HSE run on chalcopyrite AgAlTe2 finished: net moment = 0.00 μB per atom
r²SCAN run on Ag2BaSiSe4 (space group I-42m) finished: net moment = 0.00 μB per atom
r²SCAN run on Os7Ir5 (space group R-3) finished: net moment = 0.00 μB per atom
r²SCAN+rVV10 run on H3SiAsO6 (space group P6_3) finished: net moment = 0.00 μB per atom
r²SCAN+U run on BeCoTe2O6 (space group P21) finished: net moment = 0.00 μB per atom
r²SCAN run on PaCu (space group Pm-3m) finished: net moment = 0.00 μB per atom
r²SCAN+U run on Fe2ClF5 (space group Imm2) finished: net moment = 0.00 μB per atom
r²SCAN run on BeBC (space group P-3m1) finished: net moment = 0.00 μB per atom
r²SCAN+U run on Ba5Mn2Te2F10 (space group R-3m) finished: net moment = 0.00 μB per atom
r²SCAN+rVV10 run on CuNi4O5 (space group I4/m) finished: net moment = 0.00 μB per atom
r²SCAN run on CaMgSiO4 (space group P-1) finished: net moment = 0.00 μB per atom
GGA-PBE run on Ta3Nb2VSi2 (space group C2) finished: net moment = 0.00 μB per atom
r²SCAN run on BaSrI3 (space group Cmc2_1) finished: net moment = 0.00 μB per atom
r²SCAN+rVV10 run on Eu2Pt2O7 pyrochlore (remark: the magnetic order is undecided) finished: net moment = 1.09 μB per atom
r²SCAN run on GeNb3S6 (space group P63/mcm) finished: net moment = 0.00 μB per atom
GGA-PBE run on Y2ZrAs2 (space group P4/mbm) finished: net moment = 0.00 μB per atom
r²SCAN+rVV10 run on TmBi2O4Br (space group P4/mmm) (remark: 4f moments left out) finished: net moment = 0.00 μB per atom
r²SCAN run on Ba2VO3N (space group Pnma) finished: net moment = 0.00 μB per atom
r²SCAN+U run on YCr(BO3)2 (space group R-3) (remark: the magnetic order is undecided) finished: net moment = 0.30 μB per atom
r²SCAN run on Ta2As (space group Pnma) finished: net moment = 0.00 μB per atom
r²SCAN run on LaPt2Si (space group Pnma) finished: net moment = 0.00 μB per atom
GGA-PBE run on TmPt2 (space group Fd-3m) (remark: 4f moments left out) finished: net moment = 0.00 μB per atom
r²SCAN+rVV10 run on Li3GdCl6 (space group C2/m) (remark: the magnetic order is undecided) finished: net moment = 0.70 μB per atom
r²SCAN+rVV10 run on RhSbAs (space group Pmn21) finished: net moment = 0.00 μB per atom